DFT results

We ran HSE06 on the (001) facet of Ga1 La2 Te1 (Cmcm) (d_slab = 13.1 Å) and found that its density of states within about 0.2 eV of the Fermi level is 0.585 states/eV per atom.
When the (010) surface of CoCuInBi (Pmc21) (16.4 Å film) is calculated with BEEF-vdW (remark: doubtful: it includes the strain energy of another functional's geometry), the surface energy is 0.37 J/m2.
We ran WC on Mn1 N2 Sc6 Zn1 (R32) and found that its density of states within about 0.4 eV of the Fermi level is 0.873 states/eV per atom, its spin polarisation near the Fermi level is -19.97 % and its largest spin moment on one atom is 3.370 μB.
When SrCaBi6 (P4/mmm) is calculated with AM05 (remark: doubtful), the density of states within about 0.4 eV of the Fermi level is 0.539 states/eV per atom.
When the (100) facet of Ag1 Mg1 Sr6 (I4/mmm) (d_slab = 11.4 Å) is calculated with HSE06 (remark: doubtful), the density of states within about 0.2 eV of the Fermi level is 0.939 states/eV per atom.
When the (100) surface of PtPd3Ni4 (I4/mmm) (3.8 Å film) is calculated with r2SCAN+rVV10, the calculated band gap is 0.00 eV.
We ran HISS on the (100) facet of La1 Mg1 Sn1 (P4/nmm) (d_slab = 18.4 Å) and found that its density of states within about 0.2 eV of the Fermi level is 0.617 states/eV per atom.
We ran PBEsol on Mo6 Nb1 Ta1 Ti1 (Fmm2) and found that its elastic Debye temperature is 393.5 K.
When the (10-10) facet of Bi2 Hg1 (P-3m1) (d_slab = 15.6 Å) is calculated with v2-sregTM, the density of states within about 0.2 eV of the Fermi level is 0.474 states/eV per atom.
We ran HSE06 on the (100) facet of Ni1 O6 Ta2 (P4_2/mnm) (d_slab = 4.7 Å) and found that its ionization potential is 8.64 eV.
We ran HSE06 on Br2 I4 Sn3 (P-3m1) and found that its calculated widest gap near the Fermi level is 2.288 eV and its calculated gap between filled and empty levels is 2.288 eV.
We ran HSE06 on the (11-20) facet of ordered Sn0.2Ge0.8S0.4Se0.6 (R3m) (d_slab = 3.9 Å) and found that its calculated band gap is 1.64 eV.
When At1 K2 La1 O6 (Fm-3m) is calculated with PET-MAD-S 1.6 (machine-learned potential), the longitudinal speed of sound in a polycrystal is 5.493 km/s, the transverse speed of sound in a polycrystal is 2.945 km/s and the elastic Debye temperature is 384.7 K.
When a neutral Ti vacancy in TiTaCr4 (F-43m) (24-atom cell) is calculated with HSE06, the density of states within about 0.4 eV of the Fermi level is 0.494 states/eV per atom.
We ran r2SCAN on the (010) facet of Cu1 Ge1 P3 Si1 (Cm) (d_slab = 5.6 Å) and found that its mean distance to the nearest neighbour is 2.248 Å, its distance between the film's outermost nuclei is 4.460 Å and its shortest distance between two atoms is 2.195 Å.
We ran rev-vdW-DF2 on the point defect V_{In}^{0} (site 2 of 2) in In3 Pd12 Sb1 (P4/mmm) (supercell size: 32 atoms, reference: pure elements) (remark: doubtful: it includes the strain energy of another functional's geometry) and found that its formation energy is 3.20 eV.
When B4 O7 Pb1 (Pmn2_1) is calculated with r2SCAN+rVV10, the calculated widest gap near the Fermi level is 4.782 eV and the calculated gap between filled and empty levels is 4.782 eV.
When SrMnRhGe2 (I-4m2) is calculated with SevenNet-l3i5 (machine-learned potential), the formation energy is -0.54 eV/atom.
We ran PBEsol+SOC on the (110) facet of rocksalt PuSb (d_slab = 10.9 Å) and found that its density of states within about 0.2 eV of the Fermi level is 3.612 states/eV per atom, its largest spin moment on one atom is 4.897 μB and its largest orbital moment on one atom, in size is 2.956 μB.
We ran r2SCAN on Na substituting for Ta in L12 TaRh3 (Pm-3m) (1 in 8) and found that its lattice constant a is 3.866 Å, its mean distance from the doped site to its 12 nearest neighbours is 2.783 Å and its change in volume per atom is 0.209 %.
We ran r2SCAN on the (110) surface of HfIrSn (F-43m) (8.9 Å film) and found that its surface energy is 1.69 J/m2.
We ran r2SCAN on As2 Ba1 Ir1 Mn1 (I-4m2) (remark: not the ground state) and found that its density of states within about 0.4 eV of the Fermi level is 0.585 states/eV per atom, its spin polarisation near the Fermi level is 31.05 % and its largest spin moment on one atom is 3.620 μB.
We ran PET-OMat-S (machine-learned potential) on the (10-10) facet of Ag1 Al4 Ge2 La1 (R-3m) (d_slab = 3.7 Å) and found that its surface energy is 0.99 J/m2.
We ran r2SCAN on the point defect V_{Si}^{0} (next to 1 Ge, 2 Si and 1 Sn) in ordered Si0.5Ge0.125Sn0.375 (Cmm2) (simulation box of 32 atoms) and found that its density of states within about 0.4 eV of the Fermi level is 0.199 states/eV per atom.
We ran r2SCAN+rVV10+SOC on a 2D sheet of Hf1 Pt1 S6 Sn1 (P312) (1-layer) and found that its electron affinity is 4.97 eV.
When O8 V2 Zn3 (R-3m) is calculated with HSE06, the density is 4.883 g/cm³, the mean distance to the nearest neighbour is 1.784 Å, the lattice constant a is 6.017 Å, the lattice constant c is 13.86 Å and the mean distance from Zn to its 6 nearest neighbours is 2.119 Å. In experiments on O8 V2 Zn3 (Cmce), the density is 5000 kg/m³.
When the point defect Sn_{As} in As2 Sb1 Se6 (C2/c) (1/8 substitution) is calculated with PBEsol, the density of states within about 0.4 eV of the Fermi level is 0.275 states/eV per atom.
We ran mTASK on S3 Se3 Sn2 Ta1 (P3m1) and found that its density of states within about 0.4 eV of the Fermi level is 0.203 states/eV per atom.
When a neutral Si vacancy in K3SiTe3 (C2/m) (28-atom cell, from the pure elements) is calculated with WC (remark: doubtful: it includes the strain energy of another functional's geometry), the formation energy is 2.70 eV.
We ran PET-OMAD-S+D3(BJ) (machine-learned potential) on Al2Se5 (C2/m) (remark: without LO-TO splitting) and found that its highest zone-center phonon is 446 cm-1.
We ran PET-OMat-S (machine-learned potential) on Al7 Rh1 Ru6 (P4/mmm) and found that its elastic constant C44 is 119.4 GPa and its Poisson's ratio (Hill average) is 0.282.
We ran vdW-DF-cx on the point defect Nb_{Ta} (site 1 of 3) in a sheet of S8 Ta5 (1/10 substitution) and found that its work function is 5.94 eV.